Compound  Case  Method  Remark  Result
(101)-oriented alpha-cristobalite SiO₂ with 4.9 Q3 Si-OH surface sites per nm²  band of the O-H stretch of weakly hydrogen-bonded OH bonded to Si (one mode per cell) at the reacting site before the step O-MoCl4* + H2S → O-MoCl3(SH)* + HCl (earlier: MoCl5 binds at O-H and loses Cl as HCl), 1.6 nm² cell  DFT-PBEsol  -  mean length of the bonds involved in the stretch 0.985 Å
Rh(111) with no preadsorbed species  band of the symmetric Rh-C stretch of CH2 bonded to C and two Rh (mixed with the skeletal bend at CH2 bonded to C and two Rh; skeletal bend at Rh bonded to C and 9 Rh; one mode per cell) at the reacting site before the step Et* + H* → C2H6 (earlier: C2H6 dissociates at a bond to H), 1.0 nm² cell  DFT-PBEsol  -  mean length of the bonds involved in the stretch 2.122 Å
Si(001)-2×1 with adsorbed H on all spectator sites  band of the antisymmetric Ge-H stretch of GeH3 bonded to Ge (2 modes per cell) at the reacting site after the step Ge2H6(g) → Ge2H5* + H* (at the two atoms of one dimer (bare Ge and bare Ge)), 2.4 nm² cell  r²SCAN+rVV10  the product may have lower forms  mean length of the bonds involved in the stretch 1.528 Å; Cartesian force constant of the bonded pair projected onto the bond axis 15.8 eV/Å²
β-Si₃N₄(0001) with 6.0 NH₂/nm² and 6.0 NH/nm²  band of the N-H stretch of weakly hydrogen-bonded NH bonded to two Si (one mode per cell) at the reacting site before the step N-H* + Ru(EtCp)(dmpd) → N-Ru(EtCp)* + Hdmpd (dmpd = 2,4-dimethylpentadienyl), 1.5 nm² cell  rev-vdW-DF2  -  mean length of the bonds involved in the stretch 1.032 Å